## a-InGaZnO4 at a low density of 4.75 g/cm³, O atom (bonded to 2 In and 1 Ga; 3.24 Å from the defect) at an O vacancy (charge 0; the missing O was bonded to 2 In and 1 Zn; nearest metals In at 2.1 Å, In at 2.2 Å, Zn at 2.5 Å, Zn at 2.8 Å and Zn at 3.6 Å)
r²SCAN results
remark: such values missed their lab check; a learned potential made the glass
C_Q(¹⁷O): 5.99 MHz
η (EFG): 0.44